r2SCAN+rVV10 gives the ligand transfer F* + SiHCl(CH3)2 → Cl* + SiHF(CH3)2, which hands Cl to a top Si atom (originally bonded to 3 O and 1 F) on α-cristobalite SiO$_{2}$(101) at a surface fluorine density of 4.9 nm⁻² (1.63 nm² cell) a Bader charge of the reacting F atom in the activated complex of -0.91 e and a Bader charge of the reacting Cl atom in the activated complex of -0.73 e.
r2SCAN+rVV10 predicts that the etch step *MoOF2 + *F → MoOF3(g) (the Mo is an adatom, and takes F from the terrace) on Mo(110) with 0.9 F per nm² on its terrace (1.12 nm² cell) has a Bader charge of the reacting F atom in the activated complex of -0.73 e.
r2SCAN+rVV10 predicts that the etch step *Hf + *OH + HF(g) + H2O(g) → *Hf-F + H2O(g) + H2O(g) (HF turning OH into H2O, with H2O as the proton's relay) on aminated (001) monoclinic HfO$_{2}$ covered by 3.8 bridging NH$_{2}$ and 3.8 bridging OH per square nanometre (1.06 nm² cell) (remark: the surface is metastable, as it has a lower form) has a Bader charge of the reacting F atom in the activated complex of -0.78 e.
r2SCAN+rVV10 gives the etch step *RuF3 + *F → RuF4(g) (the Ru is an adatom, and takes F from the terrace) on Ru(0001) with 8.9×10¹⁴ F/cm² on its terrace (1.01 nm² cell) a Bader charge of the reacting F atom in the activated complex of -0.62 e.
r2SCAN+rVV10 predicts that the ligand transfer F* + Si(CH3)4 → CH3* + SiF(CH3)3, which hands CH3 to a top Al atom (originally bonded to 6 F) on α-AlF3(01-12) at its sixfold site (1.92 nm² cell) has a Bader charge of the reacting F atom in the activated complex of -0.87 e, a Bader charge of the reacting Si atom in the activated complex of 2.83 e and a Bader charge of the reacting C atom in the activated complex of -0.69 e.
r2SCAN+rVV10 predicts that the ligand transfer F* + SiCl2(CH3)2 → Cl* + SiFCl(CH3)2, which hands Cl to a top Zn atom (originally bonded to 4 F and 1 O) on fluorinated wurtzite ZnO(10-10) with 11.9 F/nm² (1.34 nm² cell) (remark: the surface is metastable, as it has a lower form) has a Bader charge of the reacting F atom in the activated complex of -0.82 e, a Bader charge of the reacting Si atom in the activated complex of 2.94 e and a Bader charge of the reacting Cl atom in the activated complex of -0.69 e.
r2SCAN+rVV10 predicts that the ligand transfer F* + AlCl(CH3)2 → CH3* + AlFCl(CH3), which hands CH3 to a top La atom (originally bonded to 9 F) on LaF$_{3}$ surface with (0001) orientation (1.33 nm² cell) has a Bader charge of the reacting F atom in the activated complex of -0.88 e, a Bader charge of the reacting Al atom in the activated complex of 2.49 e and a Bader charge of the reacting C atom in the activated complex of -0.49 e.